First-principles data

According to r2SCAN on HSE06 geometries, Lu on Hf's site next to Nb on Hf's site in monoclinic HfO2 in P21/c (charge +1, spin 1/2, about C1 symmetry, nucleus: O with 3 Hf at 2.06 to 2.16 Å, 2.65 Å from the atom with the most spin) (remark: in a test radical the isotropic part was over 25% off the all-electron value) has an isotropic ¹⁷O hyperfine coupling a of -15.7 MHz and an axial ¹⁷O hyperfine coupling b (A∥ = a + 2b) of -15.2 MHz.

According to HISS, an O vacancy decorated with 2 H atoms in the interfacial region of SiO₂ on the polar faces of GaN (amorphous SiO₂ on GaN(0001) (Ga face), interface no. 1, 2.5 Å from the interface into the SiO₂) (remark: one site in one model; the passivant doesn't stay bonded at the defect; the defect moves or rebonds away from this site; the same calculation in HSE06 missed its lab check) has a transition level above valence band of GaN (+4/+2) of 1.78 eV.

According to r2SCAN on HSE06 geometries, Al-site Ru in AlN (charge -2, spin 3/2, about C3v symmetry, nucleus: Al with 4 N at 1.88 to 1.89 Å, 5.23 Å from the atom with the most spin) (remark: the isotropic part lacks core polarization) has an isotropic ²⁷Al hyperfine coupling a of 2.35 MHz and an axial ²⁷Al hyperfine coupling b (A∥ = a + 2b) of 0.27 MHz.

According to r2SCAN, an O atom (bonded to 3 Ga; 3.68 Å from the defect) at an O vacancy with one H 3.9 Å away (charge -1; as H on metal; the missing O was bonded to 1 In, 2 Ga and 1 Zn; the metals nearest to the vacant site are Ga at 1.8 Å, In at 2.0 Å, In at 2.2 Å, Zn at 2.5 Å and In at 3.2 Å) in amorphous oxide with a metal composition of In:Ga:Zn = 1:2:1 (remark: not checked against measurements; a learned potential made the glass; the structure isn't a minimum in HSE06; metals trap two of the electrons, and in HSE06 such forms are almost never as stable as charge +1; without the cell's charged background, about 0.2 eV higher per unit of positive charge; with the core hole its sign may differ) has an initial-state O 1s binding-energy shift (relative to its element's mean in the defect-free film) of -0.32 eV and an initial-state O 1s binding-energy shift (relative to the same atom without the defect) of -0.33 eV.

According to HSE06 on r2SCAN+rVV10 geometries, layered hexagonal (held flat) ZnO with Sc on 8.33% of the cation sites and compensating vacancies on 4.17% of the cation sites (stress-free, one quasi-random Zn42Sc4O48 cell) (remark: not checked against measurements) has an energy relative to the wurtzite phase of 71.5 meV per formula unit.

According to HSE06 on r2SCAN geometries, an O atom (neighbours Ga at 1.84 Å (which has 4 O), Ga at 1.91 Å (4 O), Zn at 2.00 Å (4 O); 3.77 Å from the defect) at an O vacancy holding one H (charge 0; as H on metal; the missing O was bonded to 1 In, 1 Ga and 1 Zn; nearest metals Ga at 1.3 Å, Zn at 2.2 Å, In at 2.3 Å, In at 3.1 Å and Ga at 3.5 Å) in amorphous InGaZnO4 (cooled at 270 K/ps) (remark: a learned potential made the glass; it may ionize in a larger cell; this form is never the stable one in HSE06) has a net s spin on the atom (in its PAW sphere) of 0.005 electrons and a net p spin on the atom (in its PAW sphere) of 0.026 electrons.

According to r2SCAN, Al-site As in α-Al₂O₃ (spin state with total moment 0 μB for defect charge 0 and 1 μB for defect charge -1) (remark: such energies were too low in their lab check) has a vertical photoionization energy (electron release from charge -1) of 3.89 eV and a vertical emission energy if radiative (hole capture at charge -1) of 3.26 eV.

At the RPBE//rev-vdW-DF2 level, the bond scission of adsorbed SiH₂F₂ that gives SiHF₂* and H* on rhodium (211) (remark: it probably has a faster way to split; no saddle, as the path falls straight to the products; a reactant or product has no intact minimum; further bonds break past the saddle) shows an energy of the proposed path's top relative to the gas-phase reactant of -1.21 eV.

According to r2SCAN+rVV10, the ligand transfer F* + SiCl4 → Cl* + SiFCl3, which hands Cl to the added Zn atom (originally bonded to 5 F) on (110) surface of ZnF₂ with one extra ZnF₂ unit (cell area 1.65 nm²) (remark: the product has a lower form) has a length of the new Cl-Zn bond in the product of 2.09 Å.

At the HSE06 ΔSCF on r2SCAN+rVV10 geometries level, a surface O atom (bonded to 2 Si, and to Ta of the adsorbate; 0.3 Å below the adsorbate-free surface's top heavy atom) beside intact adsorbed Ta(NMe2)5 on dried non-crystalline SiO₂ with strained, surface-exposed Si and free OH at an areal density of 1.4 nm⁻² (adsorbed at an areal density of 0.69/nm²) (remark: its lab check passed, but had no case like this; one small patch, and a learned potential made the glass; the surface is metastable, as it has a lower form; at best metastable, as a reacted form is lower) shows a core-level O 1s binding energy (from the vacuum level of the adsorbate-free surface, calibrated to one measured line) of 537.44 eV and a core-level O 1s binding-energy shift (relative to the substrate's own line) of -0.72 eV.

According to ωB97M-V/SMD//B3LYP-D4, the reaction of the HF₂⁻ anion with Hf(OH)₃–OHf(OH)₃ (model compound for HfO₂) that cleaves the Hf–O linkage in water (1 M etchant, 4 more waters treated explicitly, bond from the metal to the incoming group forms first) (remark: this method missed its lab check; includes the metal's uptake of water; the metal may hold too few waters; forms with a further bridge, which can be much lower, were left out) has a Gibbs energy of the product complex relative to the separated reactants (25 °C) of -170.0 kJ/mol.

According to PBE0-D3(BJ)/SMD//B3LYP-D4, the Si-O bond cleavage of cluster Si(C₆H₅)(OH)₂-OSiH₃ (modelling a low-k film or a silane monolayer) by aqueous HF with H₃O⁺ (reactants plus 3 explicit H2O, preformed etchant complex conc. 1 M, associative mechanism) (remark: this method missed its lab check) has a Gibbs energy of the third intermediate relative to the separated reactants (adduct, 25 °C) of 41.2 kJ/mol and a Gibbs energy of the product complex relative to the separated reactants (25 °C) of 1.5 kJ/mol.